DFT results

According to r2SCAN+SOC, the (100) surface of TiZnBi in I4/mmm, No. 139 (12.5-Å-thick slab) has a density of states within about 0.2 eV of the Fermi energy of 0.744 states/eV per atom.

At the r2SCAN level, the (010) surface of Ca2HfPbO6 in P21/c (11.6 Å film) shows a conduction band minimum below the vacuum level of 4.24 eV.

At the HSE06 level, a (100) film of IrB (about 8 Å thick, with Pt for the outermost Ir) shows a theoretical band-gap energy of 0.00 eV.

According to r2SCAN, InGa2Al3SbP5 in R3 has an E_f of -0.50 eV per atom.

According to LDA, Pb substituting for Sb (site 4 of 6) in a sheet of Sb2SSeTe (1 in 18) (remark: doubtful: the cells may differ in a second way, such as a distortion that only some of them made, so their differences needn't come from the stated change) has a theoretical widest band gap in the vicinity of the Fermi level of 0.719 eV.

At the SOGGA level, CaAg2Ga2 in P4/nmm shows a density of states within about 0.4 eV of the Fermi energy of 0.443 states/eV per atom.

According to r2SCAN+SOC, the neutral Nb vacancy (V_Nb) (site 4 of 5) in TaNb14Sn in P4/mmm, No. 123 (pure-element reservoirs, 32-atom supercell) (remark: doubtful: it includes the strain energy of another functional's geometry) has a formation energy of 2.37 eV.

At the HSE06 level, Mg2Rh in Cmcm, No. 63 shows a density of states within about 0.2 eV of the Fermi energy of 0.231 states/eV per atom.

According to r2SCAN, Au substituting for Pd (next to 8 Pd, 2 W and 2 Zn) in WPd6Zn in P4/mmm (1 in 24) has a density of states within about 0.4 eV of the Fermi energy of 0.467 states/eV per atom.

According to HSE03, a neutral Cu vacancy in Y5Co2Cu in Fmmm (32-atom cell) has a density of states within about 0.4 eV of the Fermi energy of 0.874 states/eV per atom.

At the HSE03 level, WRh3 in P63/mmc (remark: doubtful: the average over energy may be far from the value at the Fermi level itself, and can even change the other way) shows a density of states within about 0.4 eV of the Fermi energy of 0.597 states/eV per atom.

At the LDA level, the (001) surface of TiSiGe in P2/c, No. 13 (4.2-Å-thick slab) (remark: doubtful: it includes the strain energy of another functional's geometry) shows a surface energy σ of 2.00 J/m2.